Simulation summary

AlN(0001) with 75% of the surface Al atoms terminated by NH2 and 25% by NH3, after adsorption of 4.0 HCl/nm², removal of one surface atom as NH3(g), periodic surface cell, 1.00 nm² in area; r2SCAN+rVV10 (remark: not checked against measurements; an upper bound; the polar slab has an unscreened field); removal energy at the easiest site found, with any ligands taken from the surface 0.59 eV
amorphous 3:2:1 indium-gallium-zinc oxide, O atom (bonded to 3 In; to 2 In and 1 Ga without the defect; 3.46 Å from the defect) at an O vacancy (charge +2; the missing O was bonded to 1 In and 2 Ga; nearest metals Ga at 1.9 Å, Ga at 2.1 Å, In at 2.1 Å, In at 3.3 Å and Ga at 3.5 Å); LAK on r2SCAN geometries (remark: such values missed their lab check; a learned potential made the glass; includes a lasting rearrangement of the glass); C_Q (e²qQ/h) of ¹⁷O 5.46 MHz
amorphous SiOCN with 11% H (modelled as Si40O40N18C10H14), reaction Si-O + H2S → Si-SH + H-O of one molecule with one Si-O bond, at one 1.66 Å bond picked as typical, with the attacked Si bonded to 2 O, 1 N and 1 C, and the leaving O to 2 Si at an angle of 120° to the bond; transition-state theory on r2SCAN+rVV10 (remark: not checked against measurements; the glass is a bond-switching model; may be several orders of magnitude too high; rough, as the saddle's unstable mode wasn't resolved; the attacked bond doesn't fully break; no tunnelling or back reaction); common logarithm of the rate constant in s⁻¹ at T = 25 °C, given a molecule neighboring the bond -29.3; log10 of the number of reactions per bond per second at 25 °C when equilibrated with the gas at 1 bar -39.2
amorphous 5:1:6 indium-gallium-zinc oxide, In atom (bonded to 5 O; 3.73 Å from the defect) at an O vacancy holding one H (charge +1; as H on metal; the missing O was bonded to 2 In and 2 Zn; nearest metals Zn at 1.7 Å, In at 2.0 Å, In at 2.6 Å, Zn at 2.8 Å and Zn at 3.0 Å); HSE06 on r2SCAN geometries (remark: such values missed their lab check, which had only other elements; a learned potential made the glass); C_Q (e²qQ/h) of ¹¹⁵In 88 MHz
α-quartz SiO2(10-10) with 7.6 vicinal silanols per nm², etch step (*O)3Si(OH) + H2O(g) → (*O)2Si(OH)2 + *OH (H2O breaking the Si-O back bond), 1.31 nm² cell; transition-state theory on HSE06-D3(BJ)//r2SCAN+rVV10 with a ωB97M-V cluster correction (remark: r2SCAN+rVV10 missed its lab check on barriers); log10 of the forward rate per vacant site (s⁻¹) from the gas at a reactant partial pressure of 1 Torr and 25 °C -24.0; log10 of the forward rate per vacant site (s⁻¹) from the gas at a reactant partial pressure of 1 Torr and 250 °C -13.0; log10 of the forward rate per vacant site (s⁻¹) from the gas at a reactant partial pressure of 1 Torr and 600 °C -6.9; decadic logarithm of the barrier-crossing rate constant in s⁻¹ from the adsorbed state at 25 °C -22.5; decadic logarithm of the barrier-crossing rate constant in s⁻¹ from the adsorbed state at 250 °C -7.6; decadic logarithm of the barrier-crossing rate constant in s⁻¹ from the adsorbed state at 600 °C 0.4
the reaction Si3H8* + Cl* → SiH3SiH2SiH2* + HCl* on Si-terminated tetragonal MoSi2(112) precovered with 8.1 Cl per nm², 1.24 nm² cell; optB88-vdW//rev-vdW-DF2 (remark: the same calculation in rev-vdW-DF2 missed its lab check on clean surfaces' barriers; the surface itself rearranges; the layer has a lower arrangement that the search missed; the barrier may be too high, as the path starts above the reactants' lowest state; the layer rearranges into a higher form than its reference, and a lower one may exist; may include a further rebuilding of the surface); ΔE‡ from the separately adsorbed reactants 2.25 eV
Ti2N in P4_2/mnm, Ir dissolved, chemical potentials bounded by the elemental phases or spontaneous vacancy formation, competing compounds not considered; optB86b-vdW on r2SCAN geometries (remark: the same calculation in r2SCAN missed its lab check); Q (V_Ti mechanism, equilibrium, Ti-rich, from the most stable site) 5.61 eV; N-rich equilibrium activation enthalpy of diffusion via V_Ti, with its most stable site as the zero of energy 3.43 eV
aqueous oxidation of the Ge-Si bond of Ge(OH)-Si at a corner of a ten-atom cage cut from silicon and capped with H, as on a (111) face, with Si elsewhere (a cluster model of SiGe) by H2O2, extra explicit H2O: 3, etchant: 1 mol/L, reaction type: multistep oxidation; ωB97M-V/SMD//B3LYP-D4 (remark: this method missed its lab check; ωB97M-V's barriers for Ge and SiGe are far above those from measured etch rates); Gibbs energy of activation at 25 °C taken as the largest increase from the reactants or any preceding minimum 86.5 kJ mol⁻¹; log10(k_Eyring/s⁻¹) per bond at 25 °C with 1 mol/L etchant -2.4; log_10 of the per-bond second-order Eyring rate constant (M⁻¹ s⁻¹) at 25 °C in the dilute limit -2.4
AlAs, Cr-for-Al substitution (CrAl), net magnetization 2 μB (q = +1), 3 μB (q = 0); DD-r2SCAN (remark: may be a broken-symmetry spin state; such values missed their lab check); reorganisation energy λ for q = +1, starting at the q = 0 equilibrium geometry 0.19 eV; Huang–Rhys factor on the q = +1 potential energy surface, starting from the q = 0 structure 11; effective harmonic phonon energy of the q = +1 potential energy curve in the +1/0 configuration coordinate diagram 15 meV; reorganisation energy λ for q = 0, starting at the q = +1 equilibrium geometry 0.20 eV; Huang–Rhys factor on the q = 0 potential energy surface, starting from the q = +1 structure 11; effective harmonic phonon energy of the q = 0 potential energy curve in the +1/0 configuration coordinate diagram 16 meV
bilayer of H-WSTe (S-W-Te from the bottom) on H-WSTe (Te-W-S from the bottom) midway between AbA BcB and AbA CaC stacking, stacking order: bottom → top, anions: uppercase; rev-vdW-DF2 (remark: not checked against measurements; sensitive to the choice of valence shells); relative energy with respect to AbA BcB stacking 18.73 meV per unit cell; interlayer separation measured between the facing planes of atoms 3.062 Å
β-Si3N4(0001) with 6.0 F and 6.0 NH per nm², etch step (*N)2(*NH)SiF + HCl(g) → (*N)(*NH)SiClF + *NH (HCl breaking the Si-N back bond (to *N)), 1.50 nm² cell; r2SCAN+rVV10 (remark: the saddle covers only a later part of the step); outward dipole moment of the cell at the TS relative to the unreacted surface -0.06 e Å
HfSiO4 in I4_1/amd, Gd-for-Hf substitution (GdHf); r2SCAN with HSE06 band edges (remark: a further charge may be stable; this method missed its lab check); highest thermodynamically stable charge state 0.00 e; lowest stable charge state -1 e